According to hybrid DFT (HSE06), Ti3Pd3GeSi2 (Imm2) has a photon energy at which the absorption coefficient reaches 10 μm⁻¹ of 1.918 eV, a reflectivity at 589 nm of 58.49 %, an optical constant n at 589 nm of 6.936, an Im(ñ) at 589 nm of 1.962, an optical constant n at 193 nm of 2.040 and an Im(ñ) at 193 nm of 2.488. At the r²SCAN+D3(BJ) level, a 2D sheet of monoclinic HfTaS2Se2 (P2/m) (2 monolayers) (remark: doubtful) shows a workfunction of 5.05 eV.